Computed values

compound	symmetry	method	a [Å]	lab value
La2Zr2O7	Fd-3m	B3LYP	10.887	a = 10.868 Å (pyrochlore, powder, XRD Rietveld refinement)